According to r²SCAN+rVV10, the (100) Mg<sub>2</sub>SnSe<sub>4</sub> surface (space group Pnma) (Mg termination above 2 Se, from the bulk band edges) has an electron affinity χ of 4.89 eV.
According to HSE06, F on S's site in La3AgSiS7 (space group P63) (site 6c at 0.12 0.59 0.77) has a charge-state transition level (+/-) referenced to the VBM of 2.46 eV and a charge-state transition level (+/-) under the CBM of 0.33 eV.